Simulation summary

With HSE06+SOC, we obtain for electrons as charge carriers in CaMg₂Bi₂ (P3̄m1) a thermopower at 300 K for a doping level of 1e+18 cm⁻³ of -478 μV/K, a thermopower at 300 K for a doping level of 1e+19 cm⁻³ of -288 μV/K, a thermopower at 300 K for a doping level of 1e+20 cm⁻³ of -128 μV/K and a thermopower at 300 K for a doping level of 1e+21 cm⁻³ of -36 μV/K. With HSE06+SOC, we obtain for electrons as charge carriers in Rb₂O₂ (rubidium peroxide) (Immm) a thermopower at 300 K for a doping level of 1e+18 cm⁻³ of -511 μV/K, a thermopower at 300 K for a doping level of 1e+19 cm⁻³ of -315 μV/K, a thermopower at 300 K for a doping level of 1e+20 cm⁻³ of -138 μV/K and a thermopower at 300 K for a doping level of 1e+21 cm⁻³ of -30 μV/K.